Simulation summary

At the r2SCAN level, a Zn atom (bonded to 4 O; 3.58 Å from the defect) at an O vacancy holding one H (charge +1; as H on metal; the missing O was bonded to 1 In, 1 Ga and 1 Zn; nearest metals Ga at 1.5 Å, Zn at 2.4 Å, In at 3.3 Å, Zn at 3.4 Å and Zn at 3.4 Å) in amorphous InGaZnO4 of low density (5.24 g/cm³) (remark: such values missed their lab check; a learned potential made the glass) shows a ⁶⁷Zn quadrupolar coupling constant C_Q of -18.9 MHz and an electric-field-gradient (EFG) asymmetry η of 0.68.